Compound  Symmetry  Case  Functional  Remark  Result  experimental value
SiTi  Fm-3m  -  DFT (LDA)  without LO-TO splitting  highest optical phonon frequency at Γ 420 cm^-1  -
Rh3Pb2S2  R-3m  -1% biaxial strain in the (0001) plane  MACE-MPA-0 (machine-learned potential)  -  E_strained − E_unstrained 2.143 meV per atom; mean in-plane stress (negative in compression) -1.825 GPa  -
ilmenite NaNbO3  -  +2% uniaxial strain along [11-20]  GLLB-SC  -  computed band gap 6.51 eV  unstrained NaNbO3 (Pbcm): band gap 3.4 eV (approximate typical value)
Li2NiIn  F-43m, no. 216  +1.2% biaxial strain in the (111) plane  DFT-r2SCAN  -  near-Fermi-level density of states (DOS, window half-width ≈ 0.2 eV) 0.446 states/eV per atom; average Fermi velocity 7.082 10⁵ m/s  -
Cd3ZnSe4  P2_1, no. 4  -  DFT-r2SCAN  -  electron effective mass m* 0.10 m_0  -
AuAlS2  P-3m1  -  LAK  -  computed minimum direct energy gap 1.535 eV  -
ε-Au3In  -  +2.4% uniaxial strain along [100]  DFT-PBE  -  near-Fermi-level density of states (DOS, window half-width ≈ 0.2 eV) 0.311 states/eV per atom  -
Sr3AsCl3  Pm-3m, no. 221  -  DFT-PBEsol  -  electron effective mass m* 0.41 m_0  -
Sn2GeSi2  R3m  -2% biaxial strain in the (0001) plane  PET-MAD-S 1.6 (machine-learned potential)  -  E_strained − E_unstrained 8.555 meV per atom; mean in-plane stress (negative in compression) -2.667 GPa  -
cubic SrF2  Fm-3m, no. 225  +1.6% biaxial strain in the (110) plane  DFT-PBEsol  -  electron effective mass m* 0.51 m_0  -
Ti2TaNi2PdGe3  Amm2  -1.5% biaxial strain in the (001) plane  DFT-PBEsol  -  E_strained − E_unstrained 6.370 meV per atom; mean in-plane stress (negative in compression) -4.739 GPa  -
InGaAlP3  P3m1  -  GW (G0W0@PBE)  -  computed minimum direct energy gap 1.943 eV  -
PbSe  -  two-dimensional structure  PW91  -  computed band gap 1.40 eV  -
In2TeSe  -  two-dimensional structure  SCAN  -  computed minimum direct energy gap 1.587 eV  -
GeZr2TiO8  P-4m2, no. 115  -  DFT-r2SCAN  -  electron effective mass m* 0.42 m_0  -
alpha-quartz SiO2  P3_221, no. 154  -1% biaxial strain in the (0001) plane  DFT-PBEsol  -  cell length a 4.909 Å; c-axis lattice parameter 5.464 Å; density 2.625 g/cc; average nearest-neighbor distance 1.620 Å; shortest Si–neighbor distance in the first coordination shell 1.620 Å; distance from silicon to the furthest atom in its first coordination sphere 1.625 Å  unstrained SiO2 (quartz, P3121): a = 4.9, c = 5.39 Å, density 2.655 g/cm³ (given as specific gravity)
Ga3Sc2AlPN5  P3, no. 143  +4.5% biaxial strain in the (11-20) plane, other dimensions held  DFT (LDA)  -  electron effective mass m* 0.21 m_0  -
LaTiTaNbO8  P2, no. 3  -  DFT-r2SCAN  -  ΔE_f -3.25 eV/atom  -
CsCu2Cl3  Cmcm, no. 63  +4.5% biaxial strain in the (001) plane  SevenNet-l3i5 (machine-learned potential)  -  E_strained − E_unstrained 4.839 meV per atom; mean in-plane stress (negative in compression) 0.609 GPa  -
Ga3Al2InSb6  Cm, no. 8  +1.6% uniaxial strain along [100]  DFT-PBEsol  -  near-Fermi-level density of states (DOS, window half-width ≈ 0.4 eV) 0.410 states/eV per atom  -
AgHgAsS3  Cc  -1% biaxial strain in the (001) plane  mBJ  -  directionally averaged hole effective mass (harmonic mean) 1.295 m_0  -
CoAuSn4  C2/m, no. 12  -  rev-vdW-DF2  -  near-Fermi-level density of states (DOS, window half-width ≈ 0.2 eV) 0.603 states/eV per atom; spin polarization near the Fermi level -4.01 %; maximum spin magnetic moment on a single atom 0.557 μB  -
VCl2  C2/m, no. 12  +3% shear strain between [010] and [001]  PET-OMat-S+D3(BJ) (machine-learned potential)  doubtful: it relaxed to a cell whose proportions differ from the given one's by over 8%  E_strained − E_unstrained 0.398 meV per atom; τ_shear 0.221 GPa  -
2H-SnS2  P-3m1, no. 164  -1.2% biaxial strain in the (0001) plane  SevenNet-0+D3(BJ) (machine-learned potential)  -  volume per atom 22.3 Å3/atom  -